Calculated properties

With r2SCAN+rVV10, we obtain for the Co(Li) defect in lithium cesium molybdate (space group F4̄3m) (1 in every 4 substituted) a calculated gap between filled and empty levels of 0.000 eV.

Calculations on a neutral Cl vacancy (site 1 of 2) in CsRbO6Cl2 (space group R3m) (30-atom cell) with HSE06@PBE yield a calculated gap between filled and empty levels of 3.298 eV, a net spin moment of the cell of 1 μB and a largest spin moment on one atom of 0.263 μB.

Calculations on the P(C) defect in zinc blende germanium carbide (space group F4̄3m) (with 25% phosphorus) with PBEsol+D3(BJ) yield a calculated gap between filled and empty levels of 0.000 eV.

With DFT (PBE), we obtain for the In(Si) defect (site 3 of 3) in Ge₃Si (space group P3m1) (1 in every 9 substituted) a calculated gap between filled and empty levels of 0.000 eV.

With DFT (PBEsol), we obtain for the Sn(In) defect (site 3 of 3) in In₅P₃As₂ (space group Cm) (1 in every 15 substituted) a calculated gap between filled and empty levels of 0.000 eV.

Calculations on the Pb(In) defect in beta-indium monoselenide (with 6.25% lead) with HSEsol (remark: doubtful: the step to a band edge, which was taken from another method's bands, may not hold here) yield a calculated gap between filled and empty levels of 0.000 eV.

With DFT (PBE), we obtain for the Ge(Sn)⁰ defect in SnSiGe₂ (space group I4̄2d) (32-atom simulation cell, -3% equibiaxial strain parallel to (001)) a calculated gap between filled and empty levels of 0.109 eV.

With DFT (PBE), we obtain for the Pb(In) defect in Ti₂Fe₄InAs (space group R3̄m) (1 in every 4 substituted) a calculated gap between filled and empty levels of 0.000 eV.

Calculations on the Si(Ga) defect in Al₂InGa₃Sb₆ (space group P31m) (1 in every 9 substituted) with DFT (PBE) yield a calculated gap between filled and empty levels of 0.000 eV.

With DFT (PBEsol), we obtain for the Pb(Te)⁰ defect (site 2 of 2) in Pb₅SeTe₄ (space group I4/mmm) (30-atom simulation cell) a calculated gap between filled and empty levels of 0.000 eV.

With DFT (PBE), we obtain for the C(N) defect (next to 1 Al and 5 Sc) in Sc₃AlN₄ (space group I4/mmm) (1 in every 16 substituted) a calculated gap between filled and empty levels of 0.000 eV.

Calculations on the Se(S)⁰ defect (site 4 of 4) in Mo₄S₄Se₃Te (space group P3m1) (36-atom simulation cell) with GFN1-xTB (tight binding) (remark: doubtful: it relaxed to a cell whose proportions differ from the given one's by over 8%) yield a calculated gap between filled and empty levels of 0.145 eV.